a Nb1 Rb1 Te2(112̄0) slab (P6₃/mmc) was studied in r2SCAN meta-GGA, where its IP equals 3.31 eV.